Calculated properties

We ran HSE06 + transition-state theory with a kT/h prefactor on oxygen vacancy near the a-SiO2/a-InGaZnO4 interface (model 2) (1.8 Å into the amorphous SiO2 from interface 1, total charge 0, reaction: Si-Si + NH3 → Si-NH2 + H-Si) (remark: one path at one site in one model; may include a change elsewhere in the stack; more than one step, with one saddle converged; not checked against measurements) and found that its log₁₀ of the forward reaction rate (s⁻¹) including zero-point energy at 125 °C is 6.9, its log₁₀ of the forward reaction rate (s⁻¹) including zero-point energy at 400 °C is 9.6, its base-10 logarithm of the reverse rate constant (s⁻¹) including zero-point energy at 125 °C is -20.9 and its base-10 logarithm of the reverse rate constant (s⁻¹) including zero-point energy at 400 °C is -6.9.

We ran RPBE + harmonic transition-state theory on rescaled rev-vdW-DF2 geometries and vibrations on migration of atomic boron into the Mo(321) stepped surface (boron coverage 1.8 nm⁻², from the most favorable site on the surface to the most favorable one at most 2.15 Å beneath it) (remark: not checked against measurements) and found that its log₁₀[k(200 °C)/s⁻¹] is -8.7, its log₁₀[k(300 °C)/s⁻¹] is -5.0 and its log₁₀[k(400 °C)/s⁻¹] is -2.3.

When the (N(O) + Mg(Si)) complex in α-quartz SiO2 (charge -1, spin 1, about C1 symmetry, nucleus: O with 1 Si at 1.56 Å and 1 Mg at 1.86 Å, 2.85 Å from the atom with the most spin) is calculated with HSE06 hybrid DFT, the isotropic part of the ¹⁷O hyperfine tensor is -7.99 MHz, the anisotropic part b of the ¹⁷O hyperfine interaction (A∥ = a_iso + 2b) is -3.38 MHz, the nuclear quadrupole coupling constant of ¹⁷O is -2.48 MHz, the EFG asymmetry parameter η is 0.14, the net spin within the atom's Voronoi cell is 0.038 electrons and the integrated s spin density inside the atomic PAW sphere is 0.002 electrons.

We ran transition-state theory on optB88-vdW//r²SCAN+rVV10 on (cyclopentadienyl)trimethoxohafnium adsorbed on a full inhibitor layer of bis(dimethylamino)dimethylsilane (bound by SiMe2(NMe2)2 + H* → SiC4H12N* + C2H7N; 1.7 per nm²), less one molecule per cell, on a-HfO2 with a surface OH coverage of 6.7 per nm² (10 Pa gas pressure, 1.19 nm² cell) (remark: not checked against measurements; one patch of a glass that a learned potential made; with estimated vibrations) and found that its log10 θ_mol,eq (fractional, non-reactive) at 250 °C is -1.4.

We ran ωB97M-V//ωB97X-D3(BJ) on the gas-phase dissociation ZnMe(tBu)⁺ → ZnMe⁺ + tBu (remark: not checked against measurements) and found that its ΔE of dissociation at 0 K is 2.05 eV.

When the reaction Ru(chd)* + O* → Ru(cyclo[CH2CHCHCHCHCH])* + OH* on Ru(0001) (chd: 1,3-cyclohexadiene) is calculated with rev-vdW-DF2, the d(C–H) at the transition state for the bond being cleaved is 1.46 angstrom, the hydrogen-oxygen distance in the activated complex (bond being formed) is 1.22 angstrom, the imaginary frequency of the transition state (magnitude, rigid slab) is 1378 1/cm, the transition-state net Bader charge of the adsorbate is -0.49 e and the ΔZPE‡ (forward) is -0.17 eV.

We ran HSE06//r²SCAN+rVV10 on the reaction 1/2 F2(g) → F(surface) on initially bare Si0.5Ge0.5(100), with buckled dimers (p(2×2)), after adsorbing 9.8 F per nm² (periodic surface cell, 1.23 nm² in area) (remark: r2SCAN+rVV10 missed its lab check on metals; a rebuilt layer, which a real surface needn't reach; one random arrangement of the alloy) and found that its avg. reaction energy, zero to current coverage is -4.41 eV and its coverage-averaged reaction energy, 8.2 nm⁻² → this coverage is -4.43 eV.

When the reaction O-H* + MoO2Cl2 → O-MoO2Cl* + HCl at a full inhibitor layer of (dimethylamino)trimethylsilane (bound by SiMe3(NMe2) + H* → SiC3H9* + C2H7N; 3.0 per nm²), less one molecule per cell, on hydroxylated monoclinic ZrO2(-111), with 4.5 bridging OH per nm² (1.33 nm² cell) is calculated with ωB97M-V//r²SCAN+rVV10 (remark: not checked against measurements), the ΔEr for non-interacting reactants going to non-interacting products is -1.40 eV.

We ran ωB97M-V//ωB97X-D3(BJ) on the gas-phase dissociation Hf(SiMe3)(OMe)3⁺ → Hf(OMe)3⁺ + SiMe3 (remark: not checked against measurements) and found that its ΔE of dissociation at 0 K is 1.77 eV.

We ran non-spin-polarized r²SCAN+rVV10//rev-vdW-DF2 on the cleavage of Nb(CH3)3Cl2 adsorbed on NbSi2(10-12) into Nb(CH3)2Cl2 and CH3 surface species (remark: the same calculation in rev-vdW-DF2 missed its lab check; these minima needn't be the lowest) and found that its Ea,fwd (from the adjacent pre-TS minimum) is 0.105 eV and its activation energy for the back reaction from the local minimum just after the saddle point is 1.173 eV.

When h-BN-like ZnO with 16.7% Mg substitution on the cation sublattice, layers constrained to be planar (zero stress, one Zn40Mg8O48 special quasirandom structure (SQS)) is calculated with DFT-LDA (remark: not checked against measurements), the cell parameter a is 3.389 angstrom and the unit-cell edge c is 4.358 angstrom.

When MoONCl3* dissociation to MoOCl3* and N* on β-Mo2N(001) (Mo/N termination) is calculated with harmonic transition-state theory on RPBE//rev-vdW-DF2 (remark: the saddle has no imaginary mode on a rigid slab; the program warned about an electronic state), the log10 of the forward rate coefficient in s⁻¹ at 200 °C is -3.1, the log10 of the forward rate coefficient in s⁻¹ at 300 °C is -0.3, the log10 of the forward rate coefficient in s⁻¹ at 400 °C is 1.6 and the log10(k_rev/s⁻¹) at 300 °C, per site at unit coverages is -14.1.

We ran scalar-relativistic LDA on an isolated system of one neutral potassium atom and one neutral chromium atom (lowest state found, head-on (180° c.m. scattering), c.m. energies) (remark: not checked against measurements) and found that its distance of closest approach r0 at E = 1 eV is 1.991 angstrom, its distance of closest approach r0 at E = 3 eV is 1.759 angstrom, its distance of closest approach r0 at E = 10 eV is 1.477 angstrom, its distance of closest approach r0 at E = 30 eV is 1.211 angstrom, its distance of closest approach r0 at E = 100 eV is 0.921 angstrom and its distance of closest approach r0 at E = 300 eV is 0.700 angstrom.

When a free-standing [010] nanowire (d = 0.56 nm) of TiSi [Pnma] (6 atoms per unit cell, composition Ti3Si3) is calculated with RPBE on rescaled r²SCAN geometries (remark: this method missed its lab check on elements' work functions), the WF is 3.83 eV.

When the reaction HCl(g) → HCl(surface, split or whole) on HCl-adsorbed β-Ga2O3(010) (rearranged, initially clean, 2.9 molecules/nm²) (periodic surface cell, 1.37 nm² in area) is calculated with r²SCAN+rVV10 (remark: not checked against measurements), the avg. reaction energy, zero to current coverage is -2.45 eV and the coverage-averaged reaction energy, 0.7 nm⁻² → this coverage is -2.46 eV.

We ran HSE06+D3(BJ)//r²SCAN+rVV10 on a cluster of 4 Ir atoms on a WS2 monolayer (most favorable adsorption geometry found, cluster unreacted with the surface) (remark: the same calculation in r2SCAN+rVV10 missed its lab check; rests on an intact structure that is metastable against reacting with the surface) and found that its energy cost of dividing into two surface-bound clusters with 2 and 2 atoms is 3.71 eV.

When the point defect Cl(i) in Ta2Si [I4/mcm] is calculated with r2SCAN meta-GGA, the point-defect relaxation volume from a 192-site supercell calculation is 21.3 Å^3, the shortest defect–Ta distance is 2.23 angstrom and the QTAIM charge of the Cl defect atom is -1.04 e.

When an O atom (neighbours Ga at 1.92 Å (which has 4 O), Zn at 1.96 Å (3 O), Zn at 2.00 Å (4 O), Zn at 2.13 Å (4 O); 2.62 Å from the defect) at an O vacancy holding one H (charge +1; as H on metal; the missing O was bonded to 2 In and 2 Zn; nearest metals In at 2.0 Å, Zn at 2.2 Å, In at 2.3 Å, Zn at 2.6 Å and In at 3.4 Å) in amorphous multicomponent oxide with In, Ga and Zn cations in a mole ratio of 4:2:3 is calculated with r²SCAN ΔSCF (remark: not checked against measurements; a learned potential made the glass; without the cell's charged background, about 0.2 eV higher per unit of positive charge), the O 1s binding energy relative to the average for oxygen in the defect-free film is 0.53 eV.

We ran PBE0-D3(BJ) on r²SCAN+rVV10 geometries on one He atom in amorphous phase of HfSiO4 (guest in the most stable position of one cell, its centre 3.36 Å from the nearest atom of the empty glass, nearest guest–host pair He–O at 3.36 Å) (remark: not checked against measurements; a learned potential made the glass) and found that its solution energy E_sol (gas-phase reference, negative = bound) is -0.06 eV.

When gaseous Sc(OH)3 (name: trihydroxoscandium) is calculated with CCSD(T)//ωB97X-D3(BJ) (remark: not checked against measurements), the vertical ionization energy is 10.91 eV, the adiabatic IE is 10.29 eV, the EA_ad is 0.20 eV and the anion vertical electron detachment energy (VEDE) is 0.59 eV.

We ran ωB97M-V//ωB97X-D3(BJ) on the fragmentation of gaseous SeO2(OH)⁺ to SeO(OH)⁺ and a neutral O atom (remark: not checked against measurements) and found that its ΔE of dissociation at 0 K is 1.05 eV.

When a 6-atom Cu cluster on Si(100)-(2×1), with one OH and one H on each dimer, and every OH on the same side of the row (lowest heaped or upright form) is calculated with r²SCAN+rVV10 (remark: an atom lies within the surface), the minimum Cu-Cu interatomic distance in the cluster is 2.33 angstrom, the shortest distance to a surface H atom is 1.67 angstrom, the cluster net spin magnetic moment from Hirshfeld analysis is 0.0 μB and the adhesion energy relative to the free cluster frozen in its supported geometry (positive = bound) is 6.30 eV.

When surface-bound cyclo[CH(SiI3)CHCHCHCH] on the Si-terminated RhSi(011) slab (MnP-type bulk cell with b < a < c) is calculated with optB88-vdW//rev-vdW-DF2 (remark: the same calculation in rev-vdW-DF2 missed its lab check), the energy of adsorption (negative = exothermic) is -1.96 eV and the E_f (vs. HI(g), SiH4(g), CH4(g), H2(g)) is 1.75 eV.

When CCHCHCCCO* → CCHCHCC* + CO* on Rh(211) is calculated with rev-vdW-DF2, the carbon–carbon distance in the transition structure (bond being broken) is 1.75 angstrom, the imaginary frequency of the transition state (magnitude, rigid slab) is 385 1/cm, the transition-state net Bader charge of the adsorbate is -0.91 e and the ΔZPE‡ (forward) is -0.05 eV.

We ran rev-vdW-DF2 on TiI4* + H* → TiI3* + HI* on TiN(100) (N/Ti termination) (remark: a lower path, on which other bonds change too, may exist; DFT didn't follow the whole path) and found that its d(Ti–I) at the transition state for the bond being cleaved is 2.69 angstrom, its iodine-hydrogen distance in the activated complex (bond being formed) is 2.85 angstrom, its imaginary frequency of the transition state (magnitude, rigid slab) is 23 1/cm, its transition-state net Bader charge of the adsorbate is -0.44 e and its ΔZPE‡ (forward) is 0.11 eV.

When the reaction Ti(CH3CH(CH2)CH3)CpCl2* + H* → TiCpCl2* + CH3CH(CH3)CH3* on Al-terminated Al3Ti(110) is calculated with harmonic transition-state theory on r²SCAN+rVV10//rev-vdW-DF2 (remark: the same calculation in rev-vdW-DF2 missed its lab check on barriers), the log10(kf/s⁻¹) at 200 °C, per site at unit coverages is 4.2, the log10(kf/s⁻¹) at 300 °C, per site at unit coverages is 5.8 and the log10(kf/s⁻¹) at 400 °C, per site at unit coverages is 6.9.

We ran transition-state theory on ωB97M(2)//PBE0-D3(BJ) on the gas-phase reaction Pt(MeCp)HMe2 → Pt(MeCp)Me + CH4 (remark: not checked against measurements; the saddle lies below the separated products; a ground state's spin is unsure) and found that its decadic logarithm of k∞ in s⁻¹ at a temperature of 200 °C is 5.3, its decadic logarithm of k∞ in s⁻¹ at a temperature of 300 °C is 6.7 and its decadic logarithm of k∞ in s⁻¹ at a temperature of 400 °C is 7.7.

When an isolated system of one neutral arsenic atom and one neutral tantalum atom (lowest state found, head-on (180° c.m. scattering), c.m. energies) is calculated with scalar-relativistic ωB97M-V (remark: not checked against measurements; lacks spin-orbit coupling, which matters here), the distance of closest approach r0 at E = 1 eV is 1.813 angstrom, the distance of closest approach r0 at E = 3 eV is 1.747 angstrom, the distance of closest approach r0 at E = 10 eV is 1.610 angstrom, the distance of closest approach r0 at E = 30 eV is 1.406 angstrom and the distance of closest approach r0 at E = 100 eV is 1.136 angstrom.

When a Zn atom (neighbours O at 1.86, 1.92, 2.06 and 2.08 Å; nearest metal Ga at 2.83 Å; 4.13 Å from the defect) at interstitial H (charge 0; as H on metal; nearest metals In at 2.0 Å, Ga at 2.1 Å, Ga at 2.7 Å, Ga at 2.7 Å and In at 2.8 Å) in amorphous InGaZnO4 generated with a cooling rate of 3 K/ps is calculated with HSE06 on r²SCAN geometries (remark: a learned potential made the glass; the structure isn't a minimum in HSE06; this form is never the stable one in HSE06), the local s spin magnetization inside the PAW sphere is 0.000 electrons, the p-orbital spin population in the atom's PAW sphere is 0.002 electrons and the l = 2 spin population in the atom's PAW augmentation sphere is 0.003 electrons.

When the second transition state in the aqueous cleavage of the Si-Si bond of Si(OH)2F-SiH3 (a cluster model of silicon) by F⁻ (3 further explicit waters, etchant at 1 mol/L, associative path; at this point: Si-Si breaks) is calculated with ωB97M-V/SMD//B3LYP-D4, the Wiberg bond order between the central Si and the leaving Si is 0.21, the partial charge on the central Si from IAO population analysis is 1.97 e and the IAO atomic charge on the departing Si atom is -0.26 e.

When a Si atom (bonded to 2 F, and to N of the surface) of intact adsorbed SiF2 on β-Si3N4 (0001) facet functionalized with NH2 at 6.0/nm² and NH at 6.0/nm² (at a coverage of 0.67/nm²) is calculated with HSE06 ΔSCF on r²SCAN+rVV10 geometries (remark: not checked against measurements; at best metastable, as a reacted form is lower), the Si 2p3/2 XPS peak shift in binding energy, referenced to Si with 2 bonded F neighbours in SiF2 vapour is -4.88 eV.

When the point defect Mo(i) in cubic Y2O3 [Ia-3] is calculated with DD-RSH-CAM, the d_min(Mo–O), q = 0 is 2.30 angstrom.